Calculated properties

We ran DFT (r2SCAN) on NaLiGeF₆ in P312 and found that its basal-plane hole effective mass is 39 m_e and its effective hole mass along the crystallographic c axis is 23 m_e. When SrRhPuO6 in P-31c is calculated with DFT (r2SCAN), the basal-plane hole effective mass is 3.7 m_e and the effective hole mass along the crystallographic c axis is 4.5 m_e. We ran DFT (r2SCAN) on YAgMgF₆ in P4₂nm and found that its basal-plane hole effective mass is 3.3 m_e. We ran r2SCAN+U+rVV10 on CaMnBr₄ in C2/m and found that its hole effective mass along the b axis is 1.3 m_e and its hole effective mass at 29° from the a* axis is 5.6 m_e. We ran DFT (r2SCAN) on NaBa₄B₁₀O₁₈BrF₂ in P2₁/c and found that its hole effective mass along the b axis is 6.7 m_e and its hole effective mass at 29° from [101] is 9.4 m_e. When K3Pr2SmO6 in C2/m is calculated with DFT (r2SCAN), the valence-band hole effective mass at an angle of 3° to a is 2.5 m_e, the hole effective mass along the b axis is 2.7 m_e and the hole effective mass at 3° from the normal to the ab plane is 9.8 m_e. When Cr₂SnTeO₈ in Cmmm is calculated with r2SCAN+U, the hole effective mass along a is 7.9 m_e, the effective hole mass along the crystallographic c axis is 10 m_e and the hole effective mass along the b axis is 18 m_e. When NiFe₂Br₆Cl₂ in P3̄ is calculated with r2SCAN+U+rVV10, the basal-plane hole effective mass is 1.6 m_e and the effective hole mass along the crystallographic c axis is 22 m_e. When Mg2Nb2MoO8 in C2/c is calculated with r2SCAN+U, the hole effective mass along the b axis is 3.0 m_e, the hole effective mass along a is 4.9 m_e and the effective hole mass along the crystallographic c axis is 17 m_e. When Li₂MgHfS₄ in I4̄m2 is calculated with DFT (r2SCAN), the basal-plane hole effective mass is 0.64 m_e and the effective hole mass along the crystallographic c axis is 4.1 m_e. When Li₃Ce₃PaSe₈ in R3̄m is calculated with r2SCAN+rVV10, the basal-plane hole effective mass is 48 m_e. When Cs₂NbSBr₅ in I4mm is calculated with r2SCAN+rVV10, the basal-plane hole effective mass is 3.0 m_e and the effective hole mass along the crystallographic c axis is 1.1 m_e. We ran DFT (r2SCAN) on K3Sr2OsO6 in C2/m and found that its hole effective mass along a is 3.0 m_e. We ran r2SCAN+rVV10 on Sr₄AsPBr₂ in P2/m and found that its hole effective mass along the b axis is 0.96 m_e, its hole effective mass at 10° from [101] is 4.4 m_e and its hole effective mass at 10° from [101̄] is 8.2 m_e. When Zr₃Pd₄Bi₂Sb₂ in I4̄2m is calculated with DFT (r2SCAN), the basal-plane hole effective mass is 0.75 m_e and the effective hole mass along the crystallographic c axis is 0.79 m_e. We ran r2SCAN+U on Ba₂FeO₄ in P2₁/c and found that its valence-band hole effective mass at an angle of 14° to a is 15 m_e, its hole effective mass along the b axis is 17 m_e and its hole effective mass at 14° from the normal to the ab plane is 48 m_e. We ran r2SCAN+U+rVV10 on Fr2NiCl4 in I4/mmm and found that its basal-plane hole effective mass is 2.8 m_e and its effective hole mass along the crystallographic c axis is 14 m_e. We ran r2SCAN+rVV10 on RbBiP₂S₆ in P2₁ and found that its effective hole mass along a direction tilted 4° from the c axis is 1.6 m_e, its hole effective mass at 4° from the a* axis is 3.4 m_e and its hole effective mass along the b axis is 5.1 m_e. We ran DFT (r2SCAN) on BaPt₂S₄ in P2₁/m and found that its hole effective mass at 4° from the a* axis is 1.2 m_e, its hole effective mass along the b axis is 1.4 m_e and its effective hole mass along a direction tilted 4° from the c axis is 1.9 m_e. We ran DFT (r2SCAN) on CaIr₂O₆ in P3̄1m and found that its basal-plane hole effective mass is 3.9 m_e and its effective hole mass along the crystallographic c axis is 13 m_e. When K₂In₂Te₃ in C2/m is calculated with r2SCAN+rVV10, the hole effective mass at 3° from the normal to the ab plane is 0.35 m_e, the valence-band hole effective mass at an angle of 3° to a is 2.2 m_e and the hole effective mass along the b axis is 2.2 m_e. When LaCu₂PuO₂Te₂ in P4mm is calculated with DFT (r2SCAN), the basal-plane hole effective mass is 0.68 m_e and the effective hole mass along the crystallographic c axis is 3.9 m_e. We ran r2SCAN+U on Nd2NiO4 in I4/mmm and found that its basal-plane hole effective mass is 0.65 m_e. We ran DFT (r2SCAN) on Bi₅CuS₈ in C2 and found that its hole effective mass along a is 0.46 m_e, its hole effective mass along the b axis is 0.63 m_e and its mh* (⊥ ab plane) is 3.0 m_e. We ran DFT (r2SCAN) on Ca₇IrN₆ in Ibam and found that its hole effective mass along a is 1.4 m_e, its hole effective mass along the b axis is 7.6 m_e and its effective hole mass along the crystallographic c axis is 37 m_e. We ran DFT (r2SCAN) on SrWO₄ in Cmc2₁ and found that its hole effective mass along a is 1.3 m_e and its effective hole mass along the crystallographic c axis is 16 m_e. We ran DFT (r2SCAN) on YAcGeO₅ in C2/c and found that its effective hole mass along the crystallographic c axis is 0.70 m_e and its hole effective mass along the b axis is 34 m_e. We ran r2SCAN+rVV10 on C₁₄H₁₁O₄Rb in C2/c and found that its hole effective mass along the b axis is 1.0 m_e and its effective hole mass along the crystallographic c axis is 19 m_e. When Cs₂GdTmS₄ in P3̄m1 is calculated with r2SCAN+rVV10, the basal-plane hole effective mass is 0.96 m_e and the effective hole mass along the crystallographic c axis is 8.7 m_e. When BaZn₂Ti₂O₇ in Imm2 is calculated with DFT (r2SCAN), the hole effective mass along a is 1.6 m_e and the hole effective mass along the b axis is 8.4 m_e. When C₁₃H₂₂N₂O₂ in P1̄ is calculated with r2SCAN+rVV10, the hole effective mass along a is 2.7 m_e. When Nb₃SeCl₇ in P3m1 is calculated with r2SCAN+rVV10, the basal-plane hole effective mass is 7.8 m_e and the effective hole mass along the crystallographic c axis is 9.7 m_e.